Simulation summary

crystal  system  theory  remark  O–H distance in the transition state, breaking bond [Å]  ν_imag of the transition state (magnitude, slab frozen) [cm-1]  transition-state net Bader charge of the adsorbate [e]  change in forward activation energy on including zero-point energy [eV]
MoO(OH)I2(ads) → MoO2I2(ads) + H(ads) on the Mo(321) surface  -  rev-vdW-DF2  the barrier may be far too high, as the path may not begin at the reactant's lowest pose  1.27  1369  -2.09  -0.20
the reaction CH3CH(CH3)OH* → CH3CH(CH3)O* + H* on Ru(0001) precovered with 1.9 (EtCp) per nm²  1.59 nm² cell  rev-vdW-DF2  -  1.41  1110  -0.40  -0.22